{"formula": "Rb2HfO3", "sg": "Cmc21", "xc": "r²SCAN", "bulk modulus K [GPa]": 36}
{"formula": "O6Sr3Ti2", "sg": "Imm2, #44", "xc": "r²SCAN", "bulk modulus K [GPa]": 132}
{"formula": "In2AlSb3", "sg": "I-4m2", "xc": "Boltzmann equation in r²SCAN+rVV10", "r2SCAN Boltzmann-transport lattice thermal conductivity anisotropy (highest/lowest direction) at 300 K": 1.70, "lattice thermal conductivity along the least conductive direction at 300 K (BTE, r2SCAN) [W m⁻¹ K⁻¹]": 8.02, "mode-averaged phonon linewidth normalized by frequency at 300 K in r2SCAN with van der Waals corrections [%]": 0.8, "average lattice thermal conductivity at 300 K from the Boltzmann transport equation with r2SCAN [W m⁻¹ K⁻¹]": 11.76}
{"formula": "Bi2CuO4", "sg": "P4/ncc, #130", "case": "temperature: 300", "xc": "Boltzmann equation in PET-MAD, on a structure that the potential relaxed and DFT didn't", "coherence fraction κC/κL at 300 K (MLIP, BTE) [%]": 11.00, "proportion of heat-carrying phonon scattering due to 4-phonon interactions at 300 K (Peierls-Boltzmann equation, machine-learning force field) [%]": 8.0, "MFP below which phonons contribute 50% of κ_lat at 300 K (ML potential, BTE) [nm]": 37.6, "a-axis lattice thermal conductivity at 300 K (BTE, machine-learned potential) [W m⁻¹ K⁻¹]": 3.35, "b-axis lattice thermal conductivity at 300 K (machine-learned interatomic potential, phonon BTE) [W m⁻¹ K⁻¹]": 3.35, "c-axis phonon thermal conductivity κph at T = 300 K (Boltzmann transport equation, MLFF) [W m⁻¹ K⁻¹]": 3.73}
{"formula": "Th3PaC4", "sg": "Cmmm", "xc": "r²SCAN", "cell volume per atom [Å³ per atom]": 19}
{"formula": "cubic Laves phase Co2Lu", "sg": "Fd-3m, #227", "xc": "r²SCAN", "maximum local moment m_max [μB]": 1.50, "volume magnetization μ0M [T]": 0.58, "absolute value of the spin polarization at EF [%]": 69, "min(E_non-FM) − EFM [meV per magnetic atom]": 63}
{"formula": "GaIn2Mg5", "sg": "I4/mcm, #140", "case": "(321) facet", "xc": "DFT-LDA", "surface energy [J m-2]": 0.7}
{"formula": "B2IrLa2Ni", "sg": "P21, #4", "xc": "r²SCAN", "electron-phonon resistivity at 300 K [uOhm cm]": 147}
{"formula": "Co3O6Y", "sg": "C2/c, #15", "xc": "HSE", "lattice thermal conductivity along the a axis at 300 K from the Boltzmann transport equation with HSE06 [W m⁻¹ K⁻¹]": 41.05, "b-axis lattice thermal conductivity at 300 K (HSE06, phonon BTE) [W m⁻¹ K⁻¹]": 39.29, "c-axis lattice thermal conductivity at 300 K from the Boltzmann transport equation with HSE06 [W m⁻¹ K⁻¹]": 13.75, "cutoff MFP giving half of the total lattice thermal conductivity at 300 K by the BTE with the HSE06 hybrid functional [nm]": 38.7, "κL,avg (300 K, isotopically pure, BTE, HSE06) [W m⁻¹ K⁻¹]": 31.11, "proportion of heat-carrying phonon scattering due to 4-phonon interactions at 300 K (Peierls-Boltzmann equation, HSE06 hybrid functional) [%]": 3.3}
{"formula": "C2SiTh", "sg": "I-42d, #122", "xc": "r²SCAN", "ΔEf [eV per atom]": -0.1}
{"formula": "B4BaOs2Re2", "sg": "P-4, #81", "xc": "r²SCAN", "net spin moment [Bohr magnetons per atom]": 0.0}
{"formula": "Sr2Pt2Au", "sg": "Cmce", "xc": "r²SCAN", "cell volume per atom [Å³ per atom]": 24}
{"formula": "HgCd2ZnSe4", "sg": "P-4m2", "case": "temperature: 300", "xc": "Boltzmann equation in PET-MAD, on a structure that the potential relaxed and DFT didn't", "orientationally averaged κph at T = 300 K from the BTE with MLIP force constants [W m⁻¹ K⁻¹]": 1.22, "κL along the highest-κL direction (BTE, MLIP, 300 K) [W m⁻¹ K⁻¹]": 1.44, "lattice thermal conductivity along the least conductive direction at 300 K (BTE, machine-learned potential) [W m⁻¹ K⁻¹]": 0.79, "ratio of maximum to minimum directional lattice thermal conductivity at 300 K from the Boltzmann transport equation with a machine learning interatomic potential": 1.83, "mean phonon thermal conductivity κph at 300 K for isotopically pure material (Boltzmann transport, machine-learned force field) [W m⁻¹ K⁻¹]": 1.24, "mean ratio of phonon linewidth to phonon frequency at 300 K from the Boltzmann equation with MLIP force constants [%]": 4.34}
{"formula": "γ-AgMgSb", "xc": "r²SCAN with the gap of HSE06, with independent particles", "film extinction coefficient at 365 nm": 3.01, "film RI at 365 nm": 4.11}
{"formula": "Ba3Bi4O12", "sg": "Im-3m, #229", "xc": "r²SCAN+rVV10", "mass density [g/cc]": 7.71, "formation energy ΔEcp relative to the most competing phases [meV/atom]": 21, "cohesive energy (E_coh) [eV per atom]": 4.50, "N(EF) [per eV per atom]": 0.08}
{"formula": "Na2S3", "sg": "C2, #5", "xc": "r²SCAN+rVV10", "ΔEf [eV per atom]": -0.8, "measured": "Na2S3 (phase not stated): formation enthalpy -103.4 kcal/mol, or -0.8968 eV/atom (298 K)"}
{"formula": "In6S7", "sg": "P21/m, #11", "case": "temperature: 900, bands: hse06, carriers: holes, doping: 19", "xc": "perturbation theory (r²SCAN)", "ε∞ (AMSET input)": 8.8}
{"formula": "Se2Te", "sg": "P-3m1, #164", "xc": "r²SCAN+rVV10", "net spin moment [Bohr magnetons per atom]": 0.0}
{"formula": "As2Be3SiTe2", "sg": "P-4m2, #115", "xc": "HSE", "theoretical minimum direct band gap [eV]": 1.23}
{"formula": "NbRu3Sc2", "sg": "Cmmm, #65", "xc": "r²SCAN", "bulk modulus K [GPa]": 184}
{"formula": "CdMg2O8V2", "sg": "P21/c, #14", "xc": "r²SCAN", "κL along the highest-κ direction at 300 K (r2SCAN, BTE) [W m⁻¹ K⁻¹]": 3.11}
{"formula": "AgBeLiSiTe4", "sg": "I-4, #82", "xc": "r²SCAN+rVV10", "mass density [g/cc]": 5.05, "formation energy ΔEcp relative to the most competing phases [meV/atom]": 7, "cohesive energy (E_coh) [eV per atom]": 3.32}
{"formula": "Mg2SnTa2O9", "sg": "R-3c", "xc": "HSE", "ΔEf [eV per atom]": -2.6}
{"formula": "HfMgS3", "sg": "R-3, #148", "xc": "HSE", "theoretical electronic band gap [eV]": 2.7}
{"formula": "GaHNbTi2", "sg": "P4/mmm, #123", "xc": "GGA-PBEsol", "ΔEf [eV per atom]": -0.4}
{"formula": "SrLa3Al6Th4Si6O10", "sg": "R3m", "xc": "r²SCAN", "cell volume per atom [Å³ per atom]": 18}
{"formula": "AgCdSbSe4", "sg": "I-4, #82", "case": "(100) facet", "xc": "r²SCAN+rVV10", "surface energy [J m-2]": 0.3}
{"formula": "GaSb2Sm", "sg": "C2221, #20", "xc": "r²SCAN", "remark": "4f moments left out", "net spin moment [Bohr magnetons per atom]": 0.0}
{"formula": "Pd5Zn2", "sg": "I4/mmm, #139", "case": "(110) facet", "xc": "DFT-LDA", "vacuum work function [eV]": 5.3}
{"formula": "MgP4Zr3", "sg": "Pm-3m, #221", "xc": "r²SCAN", "mass density [g/cc]": 4.69, "formation energy ΔEcp relative to the most competing phases [meV/atom]": 33, "cohesive energy (E_coh) [eV per atom]": 5.36, "N(EF) [per eV per atom]": 0.29}
{"formula": "CN2Ti3", "sg": "Immm, #71", "xc": "GGA-PBEsol", "ρ(300 K) for 8 nm × 8 nm wire [uOhm cm]": 17.3}
{"formula": "fluorite-type H2Nb", "sg": "Fm-3m, #225", "case": "(111) facet", "xc": "r²SCAN", "surface energy [J m-2]": 1.2}